Crystal	System	Functional	Remark	Result
hydroxylated α-cristobalite SiO2(101) (single silanols, 4.9 OH/nm²)	band of the Si-O stretch of O bonded to Si and Y (the higher in wavenumber of 2 such; one mode per cell) at the reacting site before the step Y-O-H* + HfCl4 → Y-O-HfCl3* + HCl (earlier: YCp3 binds at O-H and loses Cp as CpH, then H2O replaces the grafted group's Cp with OH, releasing CpH (twice)), simulation cell of 1.6 nm²	r2SCAN+rVV10	one OH had gained or lost an atom beforehand, which the equation doesn't show	mean bond length ⟨r⟩ of the stretching bonds 1.584 angstrom
amorphous InGaZnO4 surface carrying 6.9 × 10¹⁴ OH/cm²	band of the W-F stretch of F bonded to W (the highest in wavenumber of 3 such; one mode per cell) at the reacting site before the step O-WF5* + H2O → O-WF4(OH)* + HF (earlier: WF6 binds at O-H and loses F as HF), simulation cell of 1.2 nm²	r2SCAN+rVV10	one small patch, and a learned potential made the glass	mean bond length ⟨r⟩ of the stretching bonds 1.863 angstrom; bond-parallel Cartesian force constant k_∥ between the two bonded atoms 24.6 eV/Å²
OH-terminated Si(111) (one OH per surface Si atom)	band of the O-H stretch of hydrogen-bonded OH bonded to Si (2 modes per cell) at the reacting site after the step O-H* + MoO2Cl2 → O-MoO2Cl* + HCl, simulation cell of 1.2 nm²	GGA-PBEsol	an idealized termination; the product may have lower forms	mean bond length ⟨r⟩ of the stretching bonds 0.988 angstrom